compound  symmetry  method  result
Sc6FeCo  I4/mmm  DFT (r2SCAN)  mean spins with what they induce (Fe) 1.17 μB; mean spins with what they induce (Co) 1.96 μB
RbFeZrS3  Cmcm  DFT (r2SCAN)  volume 23.0 Å³ per atom